DFT results

[r2SCAN meta-GGA] monoclinic Cu₂O₂(SO₄) [C2/c]: atomic volume = 13.0 A^3/atom
[r²SCANh] rhombohedral Na₂Cd₄S₅ [R3m]: atomic volume = 23.9 A^3/atom
[r2SCAN meta-GGA] rhombohedral ScTaN₂ [R3̄m], spin-unpolarized: atomic volume = 10.8 A^3/atom
[r²SCAN+D3] monoclinic EuCl₂·2H₂O [C2/c]: atomic volume = 13.0 A^3/atom
[r2SCAN meta-GGA] monoclinic Rb₇Br₉ [P2/m]: atomic volume = 42.0 A^3/atom
[HSE06 hybrid DFT] rhombohedral Li₂Ba₂WO₆ [R3̄m]: atomic volume = 13.4 A^3/atom
[r²SCAN+D4] triclinic (C₃NSCl₃)₂(Cl₂) [P1̄]: atomic volume = 21.1 A^3/atom
[DFT (PBE)] cubic HoTaOsIr [F4̄3m]: atomic volume = 17.7 A^3/atom
[r2SCAN meta-GGA] monoclinic NaScP₂Se₆ [P2/c]: atomic volume = 27.1 A^3/atom
[r²SCAN+rVV10] LiAuI2 [P3221]: atomic volume = 32.1 A^3/atom
[rev-vdW-DF2] PmSI [Pmmn]: atomic volume = 36.1 A^3/atom
[r2SCAN meta-GGA] cubic Nb₆Mn₁₆Si₇ [Fm3̄m]: atomic volume = 13.3 A^3/atom